DFT results

normal spinel ferrous orthotitanate; PBEsol; density of states within about 0.4 eV of the Fermi level 0.467 states/eV per atom; spin polarisation near the Fermi level -99.31 %; shear modulus (Hill average) 52.28 GPa; Young's modulus (Hill average) 143.8 GPa; elastic constant C11 260.2 GPa; elastic constant C12 158.3 GPa
AlB$_{2}$Sb$_{3}$ (space group P$\bar{3}$m1); PBE+D3(BJ); density of states within about 0.4 eV of the Fermi level 0.358 states/eV per atom
HfNb$_{3}$O$_{8}$ (space group Immm); r²SCAN; density of states within about 0.4 eV of the Fermi level 0.430 states/eV per atom
AlB$_{12}$C$_{2}$ (space group R$\bar{3}$m); PBEsol; density of states within about 0.4 eV of the Fermi level 0.134 states/eV per atom
Nb7Pt6 (space group R-3m); RPBE; density of states within about 0.4 eV of the Fermi level 0.892 states/eV per atom
TiTa$_{3}$Co$_{8}$ (space group P$\bar{4}$m2), (001)-plane biaxial strain: -2%; PBEsol; density of states within about 0.4 eV of the Fermi level 1.368 states/eV per atom; spin polarisation near the Fermi level -8.97 %; largest spin moment on one atom 0.280 μB; mean in-plane stress, positive in tension -9.184 GPa
HfMoTi$_{2}$O$_{8}$ (space group Cmmm); BLYP; density of states within about 0.4 eV of the Fermi level 0.307 states/eV per atom; spin polarisation near the Fermi level 63.17 %; largest spin moment on one atom 1.364 μB
Co$_{2}$NiSi$_{6}$ (space group C2/m), C2/m atomic arrangement; PBEsol; density of states within about 0.4 eV of the Fermi level 0.233 states/eV per atom; energy relative to the Immm order 1.182 meV/atom
Ni$_{5}$CuSe$_{6}$ (space group R$\bar{3}$); PBE; density of states within about 0.4 eV of the Fermi level 0.694 states/eV per atom
TiHf2NbO8 (space group Cmm2); PBEsol; density of states within about 0.4 eV of the Fermi level 0.401 states/eV per atom; spin polarisation near the Fermi level 47.83 %; largest spin moment on one atom 0.340 μB
Hf2TaNi2Si3 (space group Cm), -2.4% biaxial strain in the (001) plane; PBEsol; density of states within about 0.4 eV of the Fermi level 0.426 states/eV per atom; mean in-plane stress, positive in tension -9.191 GPa
Mg2Cu (space group Fddd), -1% uniaxial strain along [010]; PBEsol; density of states within about 0.4 eV of the Fermi level 0.329 states/eV per atom; energy relative to the unstrained cell 0.509 meV/atom; uniaxial stress, positive in tension -0.872 GPa